DFT results

When an O atom (bonded to 1 In and 2 Ga; 2.86 Å from the defect) at interstitial H (charge -1; as H on metal; nearest metals Zn at 1.7 Å, Ga at 1.7 Å, Ga at 3.1 Å, In at 3.4 Å and In at 3.4 Å) in InGaZnO4 (amorphous) is calculated with DFT-r2SCAN (remark: such values missed their lab check; a learned potential made the glass; usually not the lowest form at this charge; includes a lasting rearrangement of the glass), the nuclear quadrupole coupling constant C_Q of ¹⁷O is -3.59 MHz and the quadrupole asymmetry parameter η is 0.89.